{"formula": "porous organosilicate glass (SiCOH) with two methyl groups to three Si (modelled as Si27C18O45H54)", "case": "reaction Si-O + HF → Si-F + H-O of one molecule with one Si-O bond, at one 1.62 Å bond picked for a low transition state, with the attacked Si bonded to 3 O and 1 C, and the leaving O to 2 Si at an angle of 136° to the bond", "xc": "r2SCAN+rVV10", "remark": "the glass is a bond-switching model; the highest of 2 saddles", "calculated gap of the cell at Γ (at the transition state) [eV]": 6.07}
{"formula": "the aqueous equilibrium [Si(C3H3O4)(OH)3] + C3H4O4 ⇌ [Si(C3H2O4)(C3H3O4)(OH)(H2O)2]", "case": "ligand, in any protonation state: malonate", "xc": "ωB97M-V/SMD//B3LYP-D4 with no outer waters", "remark": "not checked against measurements, and ωB97M-V/SMD's mean absolute error on binding constants is 8.1 log units", "log10 of the equilibrium constant at 25 °C": -10.0, "standard Gibbs energy of reaction at 25 °C [kJ/mol]": 57.0}
{"formula": "bare Ni(111)", "case": "ordered monolayer of the thiol C4H10S (R-SH → RS* + ½ H2, R = butyl), 4.81 molecules per nm², 1 per cell", "xc": "rev-vdW-DF2", "remark": "this kind of calculation missed its lab check", "monolayer thickness (from the uncoated surface's top atom to the molecules', not counting H) [Å]": 6.3}
{"formula": "α-quartz SiO2", "sg": "No. 154", "case": "Ga–C defect pair (Ga_Si–C_Si), charge -1, C1 symmetry, local vibrational mode: the 3rd highest of 5, in a phonon gap", "xc": "DFT-r2SCAN", "share of the mode's kinetic energy (on an O 1.33 Å from the defect's C)": 0.02, "share of the mode's kinetic energy (on a nearby Si, the 3rd highest in share of 3 such)": 0.02}